r²SCAN predicts that the F_O defect in a-In-Ga-Zn-O with a cation ratio of In:Ga:Zn = 1:3:2 (charge -1, as a fluoride ion, with two electrons trapped near it, with F bonded to Ga at 2.10 Å, In at 2.17 Å, Zn at 2.28 Å) (remark: a learned potential made the glass; the ion has left its site, so it's more like an interstitial near a neutral vacancy) has a highest harmonic LVM wavenumber of the defect in a rigid host of 404 cm⁻¹ and a Bader charge q_Bader of that F of -0.81 e.
r²SCAN predicts that the Cl_O defect in a-In-Zn-O (In/Zn = 1/1) (charge +1, as a chloride ion, with Cl bonded to In at 2.52 Å, In at 2.55 Å, In at 2.62 Å, In at 2.96 Å) (remark: a learned potential made the glass) has a highest harmonic LVM wavenumber of the defect in a rigid host of 317 cm⁻¹ and a Bader charge q_Bader of that Cl of -0.66 e.
r²SCAN gives one F atom replacing one O atom in a-InGaZnO4 (charge -1, as a fluoride ion, with two electrons trapped near it, with F bonded to Zn at 1.97 Å, In at 2.15 Å) (remark: a learned potential made the glass; in a larger cell the conduction band may take its electrons) a highest harmonic LVM wavenumber of the defect in a rigid host of 371 cm⁻¹ and a Bader charge q_Bader of that F of -0.79 e.
r²SCAN gives a water molecule taken up intact or as two OH groups by an amorphous oxide of indium, gallium and zinc in the atomic ratio 1:1:4 (charge 0, as two hydroxyls, with O bonded to Zn at 1.97 Å, Zn at 1.98 Å, Zn at 2.00 Å, and O bonded to Zn at 1.88 Å, Zn at 2.10 Å, Ga at 2.14 Å) (remark: a learned potential made the glass) a highest harmonic LVM wavenumber of the defect in a rigid host of 2790 cm⁻¹ and a Bader charge averaged over those O atoms of -1.31 e.
r²SCAN gives the F_O defect in a-In-Ga-Zn-O with a cation ratio of In:Ga:Zn = 5:1:3 (charge +1, as a fluoride ion, with F bonded to In at 2.17 Å, In at 2.21 Å, In at 2.52 Å) (remark: a learned potential made the glass) a highest harmonic LVM wavenumber of the defect in a rigid host of 381 cm⁻¹ and a Bader charge q_Bader of that F of -0.81 e.
r²SCAN gives the F_O defect in a-In-Ga-O (In/Ga = 1/5) (charge -1, as a fluoride ion, with two electrons trapped near it, with F bonded to Ga at 1.90 Å, Ga at 2.07 Å, Ga at 2.17 Å) (remark: a learned potential made the glass) a highest harmonic LVM wavenumber of the defect in a rigid host of 434 cm⁻¹ and a Bader charge q_Bader of that F of -0.80 e.
r²SCAN gives F interstitial in amorphous In-Ga-Zn-O (In:Ga:Zn = 1:3:6) (charge -1, as a fluoride ion, with F bonded to Ga at 1.95 Å, Zn at 2.02 Å) (remark: a learned potential made the glass) a highest harmonic LVM wavenumber of the defect in a rigid host of 368 cm⁻¹ and a Bader charge q_Bader of that F of -0.79 e.
r²SCAN predicts that F on O's site in amorphous Ga-Zn oxide (Ga:Zn = 1:5) (charge -1, as a fluoride ion, with two electrons trapped near it, with F bonded to Zn at 1.95 Å, Zn at 2.11 Å, Zn at 2.21 Å, Zn at 2.50 Å) (remark: a learned potential made the glass; the ion has left its site, so it's more like an interstitial near a neutral vacancy; in a larger cell the conduction band may take its electrons) has a highest harmonic LVM wavenumber of the defect in a rigid host of 430 cm⁻¹ and a Bader charge q_Bader of that F of -0.81 e.
r²SCAN gives the N_O defect in a-In-Ga-Zn-O with a cation ratio of In:Ga:Zn = 2:1:3 (charge -1, as a nitride ion, with N bonded to Zn at 1.95 Å, Zn at 1.97 Å, Ga at 2.07 Å, In at 2.12 Å) (remark: a learned potential made the glass) a highest harmonic LVM wavenumber of the defect in a rigid host of 594 cm⁻¹ and a Bader charge q_Bader of that N of -1.54 e.
r²SCAN gives Cl interstitial in amorphous Ga2O3 (charge -1, as a chloride ion, with Cl bonded to Ga at 2.38 Å, Ga at 2.54 Å) (remark: a learned potential made the glass) a highest harmonic LVM wavenumber of the defect in a rigid host of 268 cm⁻¹ and a Bader charge q_Bader of that Cl of -0.66 e.
r²SCAN predicts that the F_O defect in a-In-Ga-Zn-O with a cation ratio of In:Ga:Zn = 2:2:1 (charge -1, as a fluoride ion, with two electrons trapped near it, with F bonded to In at 2.21 Å, In at 2.24 Å) (remark: a learned potential made the glass) has a highest harmonic LVM wavenumber of the defect in a rigid host of 326 cm⁻¹ and a Bader charge q_Bader of that F of -0.81 e.
r²SCAN gives O interstitial in amorphous In-Ga-Zn-O (In:Ga:Zn = 2:1:2) (charge -2, as an oxide ion, with O bonded to Ga at 1.98 Å, In at 2.09 Å, In at 2.28 Å, In at 2.32 Å) (remark: a learned potential made the glass) a highest harmonic LVM wavenumber of the defect in a rigid host of 558 cm⁻¹ and a Bader charge q_Bader of that O of -1.30 e.